Formula  Case  Method  Remark  Result
adsorbed rhenium cluster of 3 atoms on clean monoclinic HfO2(-111)  before reaction with the surface  PBEsol  the same calculation in r2SCAN+rVV10 missed its lab check; rests on an intact structure that is metastable against reacting with the surface; the flat form isn't level  E_upright/heaped − E_flat 0.28 eV
OH-terminated α-cristobalite SiO2(101) with 4.9 single Si-OH groups per nm²  band of the umbrella of CH3 bonded to Hf (one mode per cell) at the reacting site after the step O-H* + HfCp2Me2 → O-Hf(C5H5)2Me* + CH4, in-plane cell area of 1.6 nm²  PBEsol  not checked against measurements; the product may have lower forms  infrared band strength per cell for out-of-plane polarisation 0.9 km/mol